DFT results

1. AgBiCl6Tl2 [Fm-3m]: r2SCAN meta-GGA me* 0.39 m_0
2. AlAsGa2SSe2 [Cm]: TASK me* 0.18 m_0
3. Ca2Se3Sn [P-3m1]: DFT-LDA me* 0.22 m_0
4. Al2GaN4Y [Cm]: r2SCAN meta-GGA me* 0.26 m_0
5. BaPdF6 [Fm-3m]: HSE12s (remark: doubtful) me* 1.21 m_0
6. Cd2K2STe2 [C2/m]: TASK me* 0.42 m_0
7. PbCdSTe [R3m]: BEEF-vdW me* 0.16 m_0
8. Be2SbN3 [Cmc21]: r2SCAN meta-GGA me* 0.32 m_0
9. Al3As2LiSe2 [P-4m2]: v2-sregTM me* 0.37 m_0
10. Br2HY [P6_3/mmc]: rVV10 me* 0.95 m_0
11. Ca2Zn3SSe4 [R3m]: r2SCAN+D3(BJ) me* 0.19 m_0
12. MgCd2S3 [P3m1], +3.6% biaxial strain in the (0001) plane: GLLB-SC me* 0.21 m_0